First-principles data

At the LDA level, a (110) slab of YScAuAg (about 10 Å thick, with Mg for the outermost Ag) shows a work function φ of 3.26 eV.
According to HSE06+D3(BJ), Mo₄ReS₉Te (#8) has a magnetization M of 0.04 μ_B/atom.